1. pristine Cu(111), N atom (in C3H11AlN; bonded to 3 C and Al) of reacted AlH3(NMe3) (split into C3H11AlN (on Cu) and H (on Cu)), coverage 1.14 × 10¹⁴ cm⁻²: PBEsol ΔSCF on r2SCAN+rVV10 geometries (remark: not checked against measurements; other products may be lower; the hole is probably overscreened in this small cell) core-level N 1s binding-energy shift (relative to N bonded to 3 C and Al in gaseous AlH3(NMe3), after adding the adsorbate-free surface's work function) -0.33 eV
2. a 5-atom Mo cluster on bare GaN(10-10), unreacted with the surface: rev-vdW-DF2 (remark: the same calculation in r2SCAN+rVV10 missed its lab check) energy of the heaped or upright form less the flat-lying form 0.68 eV
3. heavily doped InAs (F-43m) with 3.7% substitution of As by Te ([Te] = 6.6×10²⁰ cm⁻³), periodic doping, neutral charge state, lattice vectors held at pristine r2SCAN+rVV10 values, SOC off: LAK on r2SCAN geometries (remark: not checked against measurements) number of free electrons per dopant 1
4. the gas-phase oxidative addition MoCp2 + SiH4 → MoH(SiH3)Cp2: transition-state theory with Eckart tunneling on ωB97M-V//ωB97X-D3(BJ) (remark: this method missed its lab check on rates; spin-contaminated; needs a change of spin, so may be far slower; may be far slower at low pressure) log10 of the rate constant in cm³ molecule⁻¹ s⁻¹ (100 °C, singlet path, high-pressure limit) -18.8, log10 of the rate constant in cm³ molecule⁻¹ s⁻¹ (200 °C, singlet path, high-pressure limit) -17.5, log10 of the rate constant in cm³ molecule⁻¹ s⁻¹ (300 °C, singlet path, high-pressure limit) -16.7, log10 of the rate constant in cm³ molecule⁻¹ s⁻¹ (400 °C, singlet path, high-pressure limit) -16.1
5. F adlayer on the Si-terminated C54 TiSi2(111) surface, supercell area of 1.36 nm²: rev-vdW-DF2 work function (0.7 per nm²) 4.95 eV, mean Bader charge per adsorbate (0.7 per nm²) -0.87 e
6. (Si, Ti)-codoped t-HfO2 (P42/nmc) with dopants on 3.12% and 3.12% of cation sites, respectively, cell and ions relaxed to zero stress, single Hf30SiTiO64 SQS cell: r2SCAN+rVV10 (remark: the tetragonal cell is distorted, and is tetragonal only on average) mean Born effective charge of Si 3.87 e, mean Born effective charge of Hf 5.24 e, mean Born effective charge of Ti 5.12 e, mean Born effective charge of O -2.60 e
7. gas-phase dissociative ionization e⁻ + Cu(acac)(C2H4) → Cu(acac)⁺ + C2H4 + 2 e⁻, acac: acetylacetonato: B2GP-PLYP-D3(BJ)//ωB97X-D3(BJ) (remark: not checked against measurements; the double hybrid and the other functionals disagree) thermochemical threshold energy at 0 K 10.12 eV
8. clean AlN(10-10), reaction AlCl3(g) → AlCl2* + Cl* (dissociative adsorption; AlCl2 goes to the N atom and Cl to the Al atom) at two bonded surface atoms (bare Al and bare N), 1.23 nm² cell: r2SCAN+rVV10 zero-point correction to the activation barrier (from the adsorbed state) 0.01 eV, zero-point correction to the transition-state energy (relative to the separated reactants) 0.03 eV, zero-point correction to the adsorption energy before reaction 0.02 eV, zero-point correction to the reaction energy (from the separated reactants to the product) 0.03 eV
9. reaction CNH2* → NH2* + C* on Si-terminated TiSi(210) (axes b < c < a): harmonic transition-state theory on RPBE//rev-vdW-DF2 (remark: the surface itself rearranges) log10 of the backward rate constant in s⁻¹ (300 °C, per site at unit coverages) 1.6
10. amorphous In-Ga-Zn oxide (In:Ga:Zn = 5:1:3), Ga atom (bonded to 4 O; 3.25 Å from the defect) at interstitial H (charge +1; as a hydroxyl; nearest metals Ga at 2.4 Å, Zn at 2.5 Å, Zn at 2.6 Å, Zn at 3.1 Å and Ga at 3.2 Å): r²SCAN (remark: such values missed their lab check; a learned potential made the glass; includes a lasting rearrangement of the glass) quadrupole coupling C_Q of ⁷¹Ga -12.6 MHz, field-gradient asymmetry η 0.65
11. the reactant complex of the gas-phase protolysis MoOCl4 + (CH3)3CNH2 → MoO((CH3)3CNH)Cl3 + HCl, singlet: PBE0-D3(BJ)//ωB97X-D3(BJ) (remark: not checked against measurements) enthalpy at 298 K relative to the separated reactants -89.3 kJ/mol
12. gaseous CFI, name: fluoroiodomethylene: ωB97M-V//ωB97X-D3(BJ) (remark: not checked against measurements) vertical electron affinity 1.10 eV, adiabatic electron affinity 1.58 eV, anion vertical detachment energy 2.10 eV
13. bixbyite indium(III) oxide (#206), indium-site aluminum, charge +1, spin 1/2, on the In site with 6 O at a mean 2.19 Å, about C2 symmetry, nucleus: Al with 6 O at 1.93 to 2.00 Å, part of the defect, 1.93 Å from the atom with the most spin: r2SCAN on HSE06 geometries (remark: the sign means little, as η is near 1) quadrupole coupling eQVzz/h of ²⁷Al 2.33 MHz
14. fluorinated rutile SnO2 (110) facet with 9.3 × 10¹⁴ F atoms/cm², reaction Sn* + 4 F* + H2(g) → Sn vacancy + SnHF3(g) + HF(g) at a top Sn atom (originally bonded to 5 O and 1 F), 1.29 nm² supercell: ωB97M-V//r2SCAN+rVV10 (remark: r2SCAN+rVV10 missed its lab check on which materials etch; sensitive to the slab's thickness) overall reaction energy per atom removed 5.98 eV
15. diamond-cubic Ge (Fd-3m), Se on Ge's site, net spin 0 μB at charge +2 and 1 μB at charge +1: HISS (remark: such values missed their lab check) relaxation energy (charge +2, from the geometry of charge +1) 0.03 eV, Huang Rhys factor (charge +2, from the geometry of charge +1) 1.3, effective phonon energy (charge +2, along the +2/+1 configuration coordinate) 21 meV, relaxation energy (charge +1, from the geometry of charge +2) 0.03 eV, Huang Rhys factor (charge +1, from the geometry of charge +2) 1.3, effective phonon energy (charge +1, along the +2/+1 configuration coordinate) 21 meV
16. perovskite compound SrTiO3, (111) epilayer with -1% biaxial strain, sp. gr. C2/c: HSE06 on r2SCAN+rVV10 geometries (remark: not checked against measurements; its symmetry isn't settled) computed band gap 3.5 eV
17. a free-standing (010) film of 6 cation layers cut from polar orthorhombic (Pca21) ZrO2, polar axis c, at -1.5% biaxial strain, bare: HSE06 on r2SCAN+rVV10 geometries (remark: this method missed its lab check; the k-mesh can miss a band edge) ionisation energy (from the bulk band edge, mean of both faces) 8.29 eV
18. BaCuSb (barium copper antimonide) (#194), r2SCAN-relaxed structure: LAK (remark: without dispersion, so weakly bound layers or chains may lie too far apart; its Fermi surface is small, so slight doping could change this greatly; it has a gap, or nearly one, in some functional, so may be no metal) mean Fermi velocity 3.28 ×10⁵ m/s
19. alpha-quartz silicon dioxide (#154), hydrogen–sulfur defect pair (H_i–S_O), charge -1, atom: O with 2 Si at 1.58 to 1.64 Å, 2.2 Å from the defect: r²SCAN Bader charge of O (ground state) -1.63 e, change in the Bader charge of O (from the perfect crystal) -0.01 e
20. β-ZnPd (#123): RPBE//rev-vdW-DF2 (remark: not checked against measurements; counts from a falsely ferromagnetic state of an element) energy of formation -0.6 eV/atom
21. SiCl3F on the silicon-terminated PtSi(011) surface, Miller index referred to axes b < a < c: rev-vdW-DF2 F-Si bond length within the adsorbate 1.59 Å, Si-Cl bond length within the adsorbate 2.03 Å
22. TiO2 (anatase) with mixed substitutional and interstitial Mg doping (1 in place of Ti and 1 interstitial per 16 f.u.), minimum-energy arrangement among those tried, cell and ions relaxed to zero stress, Pmm2: GGA-PBEsol (remark: not checked against measurements) lowest zone-center optical phonon (49-atom cell, no LO-TO splitting) 44 cm-1, highest zone-center optical phonon (49-atom cell, no LO-TO splitting) 820 cm-1
23. gas-phase dissociative electron attachment e⁻ + SnMe(NMe2) → SnMe⁻ + NMe2: r2SCAN-D4//ωB97X-D3(BJ) (remark: not checked against measurements) thermochemical threshold energy at 0 K 1.53 eV
24. Cu in place of one Si atom in the top plane of the Si-terminated ZrSi2(021) surface, axes c < a < b: r2SCAN+rVV10 on rescaled rev-vdW-DF2 geometries (remark: the same calculation in rev-vdW-DF2 missed its lab check on pure metals) substitution energy (Cu taken from solid Cu, Si returned to solid Si) 1.29 eV